Crystal; Symmetry; Case; Functional; Remark; Result
Mg2Pt; I4/mcm, #140; (101)-oriented surface, 6.3 Å thick film; r2SCAN meta-GGA; doubtful; density of states within about 0.2 eV of the Fermi energy 0.383 states/eV per atom
AgCl3Mg; R-3, #148; (11-20)-oriented surface, 13.0 Å thick film; HSE06 hybrid DFT; -; calculated smallest direct gap 4.381 eV
CdS3TeZn3; R3m, #160; neutral interstitial zinc, 32-atom cell, μi = μi(pure element); r²SCAN+SOC; doubtful: it includes the strain energy of another functional's geometry; formation energy E_f 1.70 eV
Al2IrRu3Ta2; P4mm, #99; -; PBEsol+DMFT; -; "max. long-lived d moment (PM state) 0.049 Bohr magnetons; largest unscreened (instantaneous) d-shell local moment 1.450 Bohr magnetons"